Computed values

r2SCAN gives Al3Co2Ni [P4/mmm] a wavenumber of the lowest-lying optical phonon at the Brillouin zone centre (negative if imaginary) of 167.5 cm⁻¹.

Stillinger-Weber (force field) gives ordered Cd0.25Hg0.5Zn0.25S [Cm] (-1.5% strain along [100], no Poisson relaxation) a wavenumber of the lowest-lying optical phonon at the Brillouin zone centre (negative if imaginary) of 62.85 cm⁻¹.

PBEsol gives Hf2Mn [I4/mmm] a wavenumber of the lowest-lying optical phonon at the Brillouin zone centre (negative if imaginary) of 83.39 cm⁻¹.

PBEsol gives SrAg2Ga2 [I4/mmm] a wavenumber of the lowest-lying optical phonon at the Brillouin zone centre (negative if imaginary) of 36.85 cm⁻¹.